Relaxed structures from a DFT study of these cases:
- the sublimation Ga2(C2H7N2)2(Me)4(s) → Ga2(C2H7N2)2(Me)4(g) (C2H7N2 has SMILES CN(C)[NH-]); molecular crystal
- the sublimation 1/2 Ga2(C2H7N2)2(Me)4(s) → GaC4H13N2(g) (C2H7N2 has SMILES CN(C)[NH-]); molecular crystal
- gaseous Ga2(C2H7N2)2(Me)4 in the saturated vapor over solid Ga2(C2H7N2)2(Me)4 (C2H7N2 has SMILES CN(C)[NH-]); molecular crystal
- gaseous GaC4H13N2 in the saturated vapor over solid Ga2(C2H7N2)2(Me)4 (C2H7N2 has SMILES CN(C)[NH-]); molecular crystal
- gaseous Ga2(C2H7N2)2(Me)4 (C2H7N2 has SMILES CN(C)[NH-])
- gaseous GaC4H13N2, the monomer of Ga2(C2H7N2)2(Me)4 (C2H7N2 has SMILES CN(C)[NH-])

They can include metastable forms, forms that only their symmetry keeps from distorting, and reference structures, such as a clean host or a free molecule. Many lattices were held, and may come from another functional.

A free molecule (4 C, 1 Ga, 13 H and 2 N atoms), relaxed in rev-vdW-DF2:
20
pbc="F F F"
H 0.012 1.38 1.686
H -2.035 0.353 1.048
H -1.956 -1.429 1.162
H -1.382 -0.422 2.535
H 0.797 -1.646 2.354
H 0.2 -2.549 0.907
H 1.685 -1.549 0.804
H -0.991 2.476 -2.164
H -1.936 1.985 -0.739
H -1.813 0.903 -2.155
H 2.738 -0.158 -1.115
H 2.257 0.806 -2.536
H 1.624 -0.84 -2.337
N 0.649 0.786 1.139
N -0.112 -0.471 0.839
Ga 0.374 0.796 -0.793
C -1.445 -0.491 1.43
C 0.688 -1.625 1.253
C -1.262 1.62 -1.527
C 1.906 0.074 -1.793
